Simulation summary

Task: estimate the r2SCAN+rVV10 result for a ZrAl2PbO6(11-20) slab (space group P-3m1) (5.2 Å film).
Answer: E_surf 0.9 J/m2

Q: What does rev-vdW-DF2 give for an AlGa2LaMg(100) slab (space group I-4m2) (10.8 Å film) (remark: doubtful: it includes the strain energy of another functional's geometry)?
A: The E_surf is 1.2 J/m2.

Task: estimate the DFT (PBEsol) result for an Ir2Fe(100) slab (space group C2/m) (18.6 Å film) (remark: not the ground state).
Answer: E_surf 3.2 J/m2

Task: estimate the DFT-LDA result for a CoRuMnV(110) slab (space group F-43m) (4.1 Å film) (remark: doubtful: it includes the strain energy of another functional's geometry).
Answer: E_surf 3.0 J/m2

Q: What does vdW-DF-cx give for the (110) surface of MgRhCuSn (space group F-43m) (6.7 Å film) (remark: doubtful: it includes the strain energy of another functional's geometry)?
A: The E_surf is 1.3 J/m2.

Q: What does DFT-LDA give for a SnCa2Se4(010) slab (space group Pbam) (17.5 Å film) (remark: doubtful: it includes the strain energy of another functional's geometry)?
A: The E_surf is 0.7 J/m2.

Task: estimate the MACE-MPA-0 (machine-learned potential) result for the (311) surface of VIr3 (space group Pm-3m) (4.6 Å film).
Answer: E_surf 2.9 J/m2

Q: What does MS-B86bl give for the (110) surface of V4MoIr5 (space group P4/mmm) (7.7 Å film) (remark: doubtful: it includes the strain energy of another functional's geometry)?
A: The E_surf is 3.4 J/m2.

Task: estimate the DFT (r2SCAN) result for a Zn4Au3Mg(010) slab (space group C2/m) (9.1 Å film).
Answer: E_surf 1.1 J/m2

Task: estimate the optPBE-vdW result for an AlMnSi(110) slab (space group I4mm) (6.4 Å film).
Answer: E_surf 1.8 J/m2

Q: What does DFT (PBEsol) give for a Cu5NiPt2(11-20) slab (space group R3m) (5.3 Å film)?
A: The E_surf is 2.1 J/m2.

Q: What does HSE12s give for a RbHS(010) slab (space group P21/m) (5.0 Å film) (remark: doubtful: it includes the strain energy of another functional's geometry)?
A: The E_surf is 0.2 J/m2.